First-principles data

[GGA-PBEsol] MoSe2 [P-6m2], at p = 1 GPa: CBM effective mass = 0.56 m_e; vs expt.: MoSe2 (P63/mmc): electron mass 0.8 m_e (monolayer)
[SCAN] KTlZn2As2 [P-3m1], same cell size and shape as KTlZn2P2: CBM effective mass = 0.31 m_e